First-principles data

Ge₄S₃Se (No. 65) was studied in PET-OMat-S (machine-learned potential), where its min. optical phonon freq. at Γ (imag. as negative) equals -129.6 cm-1.